## initially bare Mo(110), then modified (added H: 14.3 per nm²), recoil ejection of MoH from the surface, kick along the outward normal to the group MoH as a whole with ligands that it shared with its neighbours, which has 10 Mo-Mo, 2 Mo-H and 2 H-Mo bonds to the surface and whose Mo lies 1.08 Å below the highest atom, 0.84 nm² cell at 0 K, one trajectory after a recoil of 8.426 eV, the departing fragment being the kicked atoms with any ligands that hung on them, less any that have broken away
r²SCAN molecular dynamics results
F_restore on the departing fragment, t = 144.26 fs: 1.33 eV/Å
F_restore on the departing fragment, t = 194.8 fs: 0.18 eV/Å

## wurtzite AlN in P6_3mc, Ca-on-Al substitution paired with a Ge-on-Al substitution, charge -1, spin 1/2, about C1 symmetry, nucleus: N with 3 Al at 1.88 to 1.90 Å and 1 Ge at 2.00 Å, 2.0 Å from the atom with the most spin
HSE06 results
remark: this charge is never the stable one
¹⁴N Fermi contact hyperfine constant: 73.4 MHz
axial part b of the ¹⁴N hyperfine interaction (A∥ = a_iso + 2b): 6.22 MHz
¹⁴N nuclear quadrupole coupling constant: 1.45 MHz
η: 0.20
spin-up minus spin-down electron count in the atom's Voronoi cell: 0.143 electrons
s-orbital spin population in the atom's PAW sphere: 0.024 electrons

## aluminum-doped HfO2 in the polar Pca2_1 phase, Al on 12.5% of cation sites with compensating V_O on 3.12% of O sites, (001) film, ε_xx = ε_yy = -2%, single SQS cell (Hf28Al4O62), lowest unconstrained switching pathway found, 32 f.u. switched
r²SCAN results
remark: not checked against measurements; a more distorted form of the stress-free polar phase is lower
polarisation switching barrier: 6.1 meV per formula unit

## reaction NO* → N* + O* on Al/Cu-terminated θ-CuAl2(101)
harmonic transition-state theory on r²SCAN+rVV10//rev-vdW-DF2 results
remark: the same calculation in rev-vdW-DF2 missed its lab check on barriers
log10 k_f(200 °C) in s⁻¹: 12.1
log10 k_f(300 °C) in s⁻¹: 12.3
log10 k_f(400 °C) in s⁻¹: 12.4

## In-doped wurtzite Zn0.67Mg0.33O with In on 4.17% of cation sites and charge-compensating vacancies on 2.08% of cation sites, zero pressure, one Zn29Mg16In2O48 SQS, single-domain state
LDA results
remark: not checked against measurements
elastic modulus C11: 201 GPa
elastic modulus C12: 123 GPa
elastic modulus C13: 106 GPa
elastic modulus C33: 167 GPa
elastic modulus C44: 42 GPa

## parallel WSi2N4 bilayer halfway between AbBcBbA BcCaCcB and AbBcBbA CaAbAaC stacking, compressed along the stacking direction at 1 GPa, stacking written bottom first, anions in caps
rev-vdW-DF2 results
remark: not checked against measurements
energy (enthalpy) relative to AbBcBbA BcCaCcB stacking: 15.29 meV per unit cell
interlayer distance between facing atomic planes: 2.982 Å

## non-crystalline In-Zn oxide of metal composition In:Zn = 1:3, Zn atom (bonded to 4 O at 1.89 to 2.09 Å), quenched sample no. 7, free of defects
LAK on r²SCAN geometries results
remark: such values missed their lab check; a learned potential made the glass
zinc-67 quadrupolar coupling C_Q: 25.3 MHz

## N_O substitutional defect near the Al2O3/Al0.25Ga0.75N(0001) interface, a-Al2O3 on Ga-face Al0.25Ga0.75N(0001), interface 1, 1.0 Å into the a-Al2O3, 2 Al + 1 Ga neighbours
HSE06 results
remark: one site in one model; this method missed its lab check
A_iso(14N) of the atom with the highest spin population, q = +3: 29.4 MHz